First-principles data

## CeNi4PdH7 (F-43m)
r2SCAN meta-GGA results
reflectivity at 450 nm: 38 %
reflectivity at 550 nm: 50 %
reflectivity at 633 nm: 56 %
reflectivity at 650 nm: 57 %

## orthorhombic Sc2AgZn3 (Fmmm)
r2SCAN meta-GGA results
reflectivity at 450 nm: 46 %
reflectivity at 550 nm: 48 %
reflectivity at 633 nm: 61 %
reflectivity at 650 nm: 62 %

## monoclinic Y4CI5 (C2/m)
r²SCAN+rVV10 results
reflectivity at 450 nm: 17 %
reflectivity at 550 nm: 20 %
reflectivity at 633 nm: 27 %
reflectivity at 650 nm: 27 %

## hexagonal Ce7Ni3 (P63mc)
r2SCAN meta-GGA results
reflectivity at 450 nm: 60 %
reflectivity at 550 nm: 58 %
reflectivity at 633 nm: 61 %
reflectivity at 650 nm: 62 %

## cubic Rb2NaCdF6 (Fm-3m)
r2SCAN meta-GGA results
reflectivity at 450 nm: 30 %
reflectivity at 550 nm: 21 %
reflectivity at 633 nm: 9 %
reflectivity at 650 nm: 7 %

## La3Ru2Cu (P4/mmm)
r2SCAN meta-GGA results
reflectivity at 450 nm: 54 %
reflectivity at 550 nm: 57 %
reflectivity at 633 nm: 56 %
reflectivity at 650 nm: 56 %

## orthorhombic ScAg5Zn2 (Amm2)
r2SCAN meta-GGA results
reflectivity at 450 nm: 57 %
reflectivity at 550 nm: 60 %
reflectivity at 633 nm: 62 %
reflectivity at 650 nm: 64 %

## tetragonal ZrTiInAl (P4mm)
r2SCAN meta-GGA results
reflectivity at 450 nm: 47 %
reflectivity at 550 nm: 46 %
reflectivity at 633 nm: 49 %
reflectivity at 650 nm: 50 %

## tetragonal Ca2Au4ZnSi3 (P-4m2)
r2SCAN meta-GGA results
reflectivity at 450 nm: 54 %
reflectivity at 550 nm: 54 %
reflectivity at 633 nm: 53 %
reflectivity at 650 nm: 52 %

## tetragonal SrAg4Al4 (I4/m)
r2SCAN meta-GGA results
reflectivity at 450 nm: 61 %
reflectivity at 550 nm: 65 %
reflectivity at 633 nm: 62 %
reflectivity at 650 nm: 62 %

## orthorhombic V6Mo5Rh (Immm)
r2SCAN meta-GGA results
reflectivity at 450 nm: 58 %
reflectivity at 550 nm: 60 %
reflectivity at 633 nm: 64 %
reflectivity at 650 nm: 65 %

## orthorhombic MgPd3Au4 (C222)
r2SCAN meta-GGA results
reflectivity at 450 nm: 53 %
reflectivity at 550 nm: 58 %
reflectivity at 633 nm: 61 %
reflectivity at 650 nm: 61 %

## tetragonal Pt2AuIn (P4/mmm)
r2SCAN meta-GGA results
reflectivity at 450 nm: 55 %
reflectivity at 550 nm: 60 %
reflectivity at 633 nm: 64 %
reflectivity at 650 nm: 64 %

## orthorhombic Y3Ru3Ga (Cmcm)
r2SCAN meta-GGA results
reflectivity at 450 nm: 54 %
reflectivity at 550 nm: 54 %
reflectivity at 633 nm: 58 %
reflectivity at 650 nm: 58 %

## tetragonal BaMg6Tl2 (P4/mmm)
r2SCAN meta-GGA results
reflectivity at 450 nm: 73 %
reflectivity at 550 nm: 69 %
reflectivity at 633 nm: 73 %
reflectivity at 650 nm: 72 %

## tetragonal Sn2SbO6 (P42/mnm)
r2SCAN meta-GGA results
reflectivity at 450 nm: 6 %
reflectivity at 550 nm: 12 %
reflectivity at 633 nm: 16 %
reflectivity at 650 nm: 15 %